* TaN (space group Fm-3m), self-supporting film (orientation (111), thickness 1.14 nm), 9 atomic layers, symmetric Ta termination: PBEsol on rescaled r²SCAN geometries (remark: this method missed its lab check on elements' work functions) WF 5.01 eV
* an adlayer of atomic P on Al/Cu-terminated η2-CuAl(001) (axes b < c < a), 1.23 nm² cell: rev-vdW-DF2 (remark: the surface itself rearranges; lies above a mixture of thinner and denser layers in rev-vdW-DF2) work function of the adsorbate-covered surface at 7.3 per nm² 5.14 eV, mean atoms-in-molecules (Bader) net charge per adsorbate at 7.3 per square nanometre -1.18 e, work function of the adsorbate-covered surface at 8.1 per nm² 5.38 eV, mean atoms-in-molecules (Bader) net charge per adsorbate at 8.1 per square nanometre -1.03 e
* reconstructed C54 TiSi2(001) slab with 15.3 O per nm² adsorbed, periodic surface cell, 1.57 nm² in area: r²SCAN+rVV10 (remark: a rebuilt layer, which a real surface needn't reach) φ 4.72 eV, modification-induced work function change, ΔΦ 0.21 eV
* WSi2 (space group I4/mmm), self-supporting film (orientation (110), thickness 1.14 nm), slab of 5 atomic layers, ordered O adlayer (5.6 atoms/nm²) on the top surface: DFT (r2SCAN) (remark: this method missed its lab check on elements' work functions) (Φ_top + Φ_bottom)/2 4.50 eV
* TaAs (space group I41md), free-standing 2.93 nm thick (001) film, 20 atomic layers, unlike faces with the top one Ta-terminated: DFT (r2SCAN) (remark: this method missed its lab check on elements' work functions; magnetic here, unlike the bulk, perhaps spuriously) (Φ_top + Φ_bottom)/2 4.65 eV
* TaP (space group I41md), self-supporting film (orientation (112), thickness 3.04 nm), 28 atomic layers thick, inequivalent surfaces, Ta termination on top: PBEsol on rescaled r²SCAN geometries (remark: this method missed its lab check on elements' work functions) (Φ_top + Φ_bottom)/2 4.22 eV
* an adlayer of CH3O on Al-terminated D023-ZrAl3(110), 1.47 nm² cell: rev-vdW-DF2 (remark: the surface itself rearranges; at best metastable in rev-vdW-DF2; may be far too high, as forms that rebuild the surface were set aside) work function of the adsorbate-covered surface at 12.2 per nm² 2.60 eV, mean atoms-in-molecules (Bader) net charge per adsorbate at 12.2 per square nanometre -0.91 e, work function of the adsorbate-covered surface at 16.3 per nm² 3.35 eV, mean atoms-in-molecules (Bader) net charge per adsorbate at 16.3 per square nanometre -0.91 e
* Ti (space group P63/mmc), isolated [0001] nanowire with a diameter of 0.79 nm, made, 13 atoms in one repeat length: PBEsol on rescaled r²SCAN geometries (remark: this method missed its lab check on elements' work functions; partly reconstructed from the ideal cut) WF 3.46 eV
* adsorbed layer of F atoms on Al-terminated Ni2Al3(10-11), slab area 1.21 × 10⁻¹⁴ cm² per cell: rev-vdW-DF2 (remark: the surface itself rearranges) work function of the adsorbate-covered surface at 12.4 per nm² 4.96 eV, mean atoms-in-molecules (Bader) net charge per adsorbate at 12.4 per square nanometre -0.93 e, work function of the adsorbate-covered surface at 17.4 per nm² 4.99 eV, mean atoms-in-molecules (Bader) net charge per adsorbate at 17.4 per square nanometre -0.92 e
* Ru (space group P63/mmc), self-supporting film (orientation (11-20), thickness 0.68 nm), slab of 5 atomic layers, ordered H adlayer (5 atoms/nm²) on the top surface: RPBE on rescaled r²SCAN geometries (remark: this method missed its lab check on elements' work functions) (Φ_top + Φ_bottom)/2 4.50 eV
* adlayer of EtCp on Al-terminated NiAl(100), slab area 1.49 × 10⁻¹⁴ cm² per cell: rev-vdW-DF2 work function of the adsorbate-covered surface at 0.7 per nm² 3.85 eV, mean atoms-in-molecules (Bader) net charge per adsorbate at 0.7 per square nanometre -2.07 e, work function of the adsorbate-covered surface at 1.3 per nm² 3.53 eV, mean atoms-in-molecules (Bader) net charge per adsorbate at 1.3 per square nanometre -2.08 e, work function of the adsorbate-covered surface at 2.0 per nm² 3.37 eV, mean atoms-in-molecules (Bader) net charge per adsorbate at 2.0 per square nanometre -2.09 e
* ScAl (space group Pm-3m), self-supporting film (orientation (111), thickness 1.85 nm), 19 atomic layers, symmetric Al termination: DFT (r2SCAN) (remark: this method missed its lab check on elements' work functions) WF 4.60 eV
* O-adsorbed NiSi(010) (21.3 atoms/nm² on the bare surface, Pnma setting with b shortest), periodic surface cell, 1.13 nm² in area: rev-vdW-DF2//r²SCAN+rVV10 (remark: a rebuilt layer, which a real surface needn't reach; the starting surface has a lower form) φ 5.57 eV, modification-induced work function change, ΔΦ 0.70 eV
* O/Ir(111) with 1.3 O atoms nm⁻² adsorbed on the originally clean surface, periodic surface cell, 0.76 nm² in area: RPBE//r²SCAN+rVV10 (remark: r2SCAN+rVV10 missed its lab check on level shifts) φ 5.43 eV, modification-induced work function change, ΔΦ 0.07 eV
* IrSi (space group Pnma), free-standing 1.05 nm diameter [010] nanowire, 20 atoms per repeat, as Ir10Si10: DFT (r2SCAN) (remark: this method missed its lab check on elements' work functions; magnetic here, unlike the bulk, perhaps spuriously) WF 4.70 eV
* Pt2Si (space group I4/mmm), isolated [001] nanowire with a diameter of 0.77 nm, made, 18 atoms per unit cell, composition Pt12Si6: DFT (r2SCAN) (remark: this method missed its lab check on elements' work functions; magnetic here, unlike the bulk, perhaps spuriously) WF 4.85 eV